DFT results

fluorine at the Σ3 (112)[1-10] symmetric tilt grain boundary in fcc aluminum, one solute atom per 0.78 nm² by DFT-r2SCAN (remark: not checked against measurements) => surface binding energy of the solute relative to a substitutional site in bulk Al, negative for binding, at the most stable site on either fracture surface -1.99 eV